tetragonal La₂Ta₂O₅Se₂ (I4/mmm), (101) surface plane, 8.0 Å thick
functional: r²SCAN
mean nearest-neighbor separation: 2.231 Å
slab thickness between the outermost nuclei: 6.748 Å
minimum distance between any two atoms: 1.889 Å

tetragonal TiNbSe (P4/nmm), free-standing 2D crystal, layer count 1
functional: r2SCAN+D3(BJ)
mean nearest-neighbor separation: 2.654 Å
thickness between the outermost atoms: 7.063 Å
unit-cell parameter a: 3.342 Å